Computed values

r2SCAN run on Sr2Au3Ag (Cm), neutral gold monovacancy (V_Au) (site 3 of 3), relative to the pure elements, supercell of 24 atoms finished: defect formation energy = 1.38 eV
PBEsol run on Cu7GaAl4 (P-1), neutral copper monovacancy (V_Cu) (next to 5 Al, 6 Cu and 1 Ga), relative to the pure elements, supercell of 24 atoms finished: defect formation energy = 0.90 eV
PBEsol run on Au6Si (P4/mmm), neutral silicon monovacancy (V_Si), 28-atom host supercell, Si-rich regime (remark: doubtful) finished: defect formation energy = 0.94 eV
r2SCAN run on Ba3FeO4 (R-3c), neutral interstitial argon (Ar_i), relative to the pure elements, supercell of 32 atoms finished: defect formation energy = 3.55 eV
r2SCAN run on La2Ta2O5Se2 (I4/mmm), neutral tantalum monovacancy (V_Ta), relative to the pure elements, supercell of 33 atoms finished: defect formation energy = -0.67 eV
optB88-vdW run on AgSn2TeSe3 (R-3m), neutral Sn-on-Te antisite, 28-atom cell, from the pure elements (remark: doubtful: it includes the strain energy of another functional's geometry) finished: defect formation energy = 0.56 eV
HSE06 run on Nb4CoAs (P4/mcc), neutral cobalt-on-niobium antisite defect (Co_Nb), relative to the pure elements, supercell of 24 atoms (remark: doubtful: it includes the strain energy of another functional's geometry) finished: defect formation energy = 2.66 eV
PET-OMat-S (machine-learned potential) run on In6NPAs4 (Pm), neutral arsenic self-interstitial (As_i), relative to the pure elements, supercell of 24 atoms finished: defect formation energy = 1.03 eV